DFT results

- AlP (aluminium phosphide) (Imm2, no. 44), neutral phosphorus on the aluminum site (PAl), in-plane strain: +0.8% biaxial, plane: (110), cell size: 32 atoms, μ_Al at the Al-rich limit: PBE+D3 (remark: doubtful: it includes the strain energy of another functional's geometry) defect formation energy 4.1 eV
- TaTiB4 (P6/mmm, no. 191), neutral boron vacancy defect (VB), relative to the pure elements, supercell of 24 atoms: DFT-PBEsol defect formation energy 1.3 eV
- SnPbSi10Ge12 (P1, no. 1), neutral silicon vacancy defect (VSi) (site 5 of 10), relative to the pure elements, supercell of 24 atoms: DFT-PBE defect formation energy 2.1 eV
- TaW3S6Te2 (P3m1, no. 156), neutral tellurium on the sulfur site (TeS) (site 3 of 6), relative to the pure elements, supercell of 36 atoms: r²SCAN+D3(BJ)-ATM+SOC (remark: doubtful: it includes the strain energy of another functional's geometry) defect formation energy 1.8 eV
- GeBi2Sb2Te7 (P3m1, no. 156), neutral antimony on the tellurium site (SbTe) (site 5 of 7), relative to the pure elements, supercell of 36 atoms: rVV10 defect formation energy 1.0 eV
- BeCd3Zn2S6 (P3m1, no. 156), neutral sulfur vacancy defect (VS) (site 5 of 6), relative to the pure elements, supercell of 36 atoms: DFT-r2SCAN defect formation energy 2.4 eV
- Ga5InAs6 (P3m1, no. 156), neutral lithium interstitial (Li_i), relative to the pure elements, supercell of 36 atoms: DFT-PBEsol (remark: doubtful) defect formation energy 0.0 eV
- Ti3GeO8 (Cm, no. 8), neutral oxygen vacancy defect (VO) (site 6 of 8), relative to the pure elements, supercell of 36 atoms: DFT-r2SCAN defect formation energy 5.4 eV
- willemite-II silicon nitride, neutral nitrogen vacancy defect (VN), N-rich environment, 28 atoms per supercell: DFT (LDA) (remark: doubtful: it includes the strain energy of another functional's geometry) defect formation energy 6.3 eV
- HgZnSeSO8 (Pm, no. 6), neutral hydrogen interstitial (H_i), relative to the pure elements, supercell of 24 atoms: MACE-MPA-0 (machine-learned potential) defect formation energy -0.8 eV
- TiNbC2 (R-3m, no. 166), neutral titanium on the niobium site (TiNb), relative to the pure elements, supercell of 28 atoms: DFT-r2SCAN defect formation energy -0.7 eV
- α-silver aluminum oxide, neutral oxygen vacancy defect (VO), relative to the pure elements, supercell of 28 atoms: DFT-PBEsol (remark: doubtful: it includes the strain energy of another functional's geometry) defect formation energy 5.0 eV